With RPBE//rev-vdW-DF2, we obtain for MoHO2I* + H* -> MoO2I* + H2* on Mo (110) (remark: this method puts whole depositions too far uphill; a bond is so stretched that an adsorbate may be little more than its pieces) an energy of reaction with all species adsorbed separately of 0.70 eV. With rev-vdW-DF2, we obtain for the reaction cyclo[C(CH(CH3)2)CHCH2C(CH3)CHCH]* → cymene* + H* on Ru(10-11) (cymene: p-cymene) (remark: not checked against measurements) an energy of reaction with all species adsorbed separately of -0.78 eV. Calculations on the etch step *WOF + *F → WOF2(g) (the W is an adatom, and takes F from the terrace) on W(110) with 3.5 F per nm² on its terrace (1.13 nm² cell) with RPBE//r2SCAN+rVV10 (remark: not checked against measurements) yield a reaction energy with the products still adsorbed of 0.42 eV. With rev-vdW-DF2//r2SCAN+rVV10, we obtain for the reaction [C5H13O2Si]* + HfCl4 → Cl* + [C5H13O2Si]HfCl3* at a full inhibitor layer of trimethoxy(propyl)silane (bound by Si(nPr)(OMe)3 + H* → SiC5H13O2* + CH4O; 2.3 per nm²) on hydroxylated m-ZrO2(-111) surface (4.5 bridging OH/nm²) (supercell area of 1.33 nm²) (remark: not checked against measurements; in the adsorbed product the ligand only bridges to the surface; other bonds change too) a ΔE_rxn (separated reactants → adsorbed products) of -0.06 eV. Calculations on the reaction cyclo[CCHCHCHCHCH]* + O* → cyclo[CCCHCHCHCH]* + OH* on Rh(211) with r2SCAN+rVV10//rev-vdW-DF2 (remark: not checked against measurements; the slab's lower magnetic state isn't used) yield an energy of reaction with all species adsorbed separately of 0.08 eV. Calculations on SiIOC(CH3)(CHC(CH3)(O))(ads) → SiOC(CH3)(CHC(CH3)(O))(ads) + I(ads) on NiSi(111) (Ni/Si-terminated) with r2SCAN+rVV10//rev-vdW-DF2 (remark: not checked against measurements; the surface itself rearranges) yield an energy of reaction with all species adsorbed separately of -0.43 eV. With optB88-vdW//rev-vdW-DF2, we obtain for the reaction BHCl2* → BHCl* + Cl* on Co(0001) (remark: not checked against measurements) an energy of reaction with all species adsorbed separately of -0.55 eV. Calculations on Ta(CH3C(CH2)(CH3)N)* → Ta* + CH3C(CH2)(CH3)N* on the Al-terminated Al3Ta(110) surface with RPBE//rev-vdW-DF2 (remark: this method puts whole depositions too far uphill) yield an energy of reaction with all species adsorbed separately of 1.28 eV. With HSE06-D3(BJ)//r2SCAN+rVV10, we obtain for the reaction Mo(cht)(CO)3 → Mo(cht)(CO)2* + CO (Mo(cht)(CO)3 = tricarbonyl(cycloheptatriene)molybdenum) on dimerized Si(100)-(2×1) surface saturated with one H atom per dimer atom (supercell area of 1.18 nm²) (remark: not checked against measurements) a ΔE_rxn (separated reactants → adsorbed products) of 0.22 eV, a ΔE, separated reactants → separated products of 0.36 eV and a by-product desorption energy of 0.14 eV. Calculations on the reaction CH2CCH* → CH2C* + CH* on Al-terminated θ-CuAl2(001) with RPBE//rev-vdW-DF2 (remark: not checked against measurements) yield an energy of reaction with all species adsorbed separately of 0.05 eV. With RPBE//r2SCAN+rVV10, we obtain for the etch step *Al + *OH + HF(g) + NH3(g) → *Al-F + H2O(g) + NH3(g) (HF turning OH into H2O, with NH3 as the proton's relay) on AlN(0001) with 75% of the top-layer Al atoms terminated by OH and 25% by H2O (in-plane cell area of 1.00 nm²) (remark: not checked against measurements; other bonds change too; the polar slab has an unscreened field; the surface is metastable, as it has a lower form) an E(separated products) − E(separated reactants) of -0.37 eV and an energy of the adsorbed products relative to the separated reactants of -0.42 eV. Calculations on the reaction SiH2* → SiH* + H* (decomposition of an adsorbed fragment; the group's H moves to a surface Si atom that is two bonds from its site) bridging the two atoms of one dimer (Ge and Ge) on otherwise bare Si(001)-(2×1) (surface supercell of 2.36 nm²) with HSE06-D3(BJ)//r2SCAN+rVV10 (remark: not checked against measurements; the path was followed in a higher electronic state) yield a reaction energy (ΔE_rxn) of 0.04 eV. With rev-vdW-DF2 on r2SCAN+rVV10 geometries, we obtain for the reaction Si-CH3 + NH3 → Si-NH2 + CH4 of one molecule with one Si-CH3 bond in hydrogenated amorphous silicon carbonitride (SiCN:H) with 39% H (modelled as Si36N22C28H54) (at one 1.87 Å bond picked for a low transition state, with the attacked Si bonded to 2 N and 2 C, and the leaving C to 3 H and 1 Si at angles of 109°, 110° and 114° to the bond) (remark: the same calculation in r2SCAN+rVV10 missed its lab check on reaction energies; the glass is a bond-switching model) an E(reacted glass) + E(gas-phase by-product) − E(pristine glass) − E(gas-phase reactant) of -0.86 eV. With r2SCAN+rVV10//rev-vdW-DF2, we obtain for the reaction SiF3CH3* → SiF2CH3* + F* on Ir(111) (remark: not checked against measurements) an energy of reaction with all species adsorbed separately of 0.59 eV. Calculations on the reaction SiMe2(NMe2)2 → SiMe2(NMe2)* + NMe2* (dissociative adsorption) on clean TiN(100) (surface supercell of 1.16 nm²) with rev-vdW-DF2//r2SCAN+rVV10 (remark: not checked against measurements) yield a reaction energy from separated reactants to product of -0.90 eV and a product energy referenced to the separated reactants, at the energetically preferred site found of -1.04 eV. With optB88-vdW//rev-vdW-DF2, we obtain for the reaction Al(Me-amd)(C2H5)2* → Al(C2H5)2* + Me-amd* on Al-terminated RuAl(100) (Me-amd: N,N'-dimethylacetamidinate) (remark: this method puts whole depositions too far uphill) an energy of reaction with all species adsorbed separately of 0.12 eV.